Q: What does r2SCAN+rVV10 give for a vertical heterostructure of one ZrS2 monolayer on one polar α-In2Se3-type Ga2Se3 monolayer (1×1 on 1×1 cells, the polar layer strained to fit) (remark: not checked against measurements)?
A: The absolute value of the vacuum potential step across an isolated α-In2Se3-type Ga2Se3 layer held at this lattice is 1.350 V.